{"formula": "trigonal Ga2Pd2Sc", "sg": "P-3m1", "xc": "PET-OMAD-S (machine-learned potential)", "K0 [GPa]": 113}
{"formula": "GeSi5", "sg": "Imm2", "xc": "DFT-PBEsol", "remark": "without LO-TO splitting", "highest Γ-point phonon frequency [cm^-1]": 499}